Formula, Space group, Case, Functional, Remark, Electron effective mass [m_0]
InGa3Se3S, Pm, "two-dimensional (2D) nanosheet, 2 ML", r2SCAN+D3(BJ), -, 0.20
Y4TeSSe4, Cm, -, r²SCAN, -, 0.41
Cs2KIrF6, Fm-3m, -, GGA-PBEsol, -, 1.66
TiS3 (titanium trisulfide), Cmcm, "two-dimensional (2D) nanosheet, 3 ML", HSE06+D3, -, 0.55
Y16Sc3Al5O36, P1, -, GGA-PBEsol, -, 0.56
BaSeAsPO8, Cm, -, r²SCAN, -, 0.88
K3Cl2I, P-3m1, -, r2SCAN+D3(BJ), -, 0.42
Pb4Mg2Ge2SeS7, Fmm2, -, r²SCAN, -, 0.19
SrSn2O3, Cmcm, -, GGA-PBEsol, -, 0.13
Cs3NaTe4, Immm, -, r²SCAN, -, 0.29
Mg2TiGeN4, Pmn2_1, -, r²SCAN, -, 1.33
Pt2TeSCl4, P1, -, GLLB-SC, -, 0.86
FrNaLiP, Pmn2_1, -, r²SCAN, -, 0.17
LaAlNb2O8, P2, -, r²SCAN, doubtful, 4.11
NaCoNi2O6, C2/m, -, GGA-PBEsol, -, 2.49
SnGeS2Se2, Cm, -, r2SCAN+SOC, "doubtful: differences from other cells or methods may come from unequal k-meshes, smearings or other settings", 0.41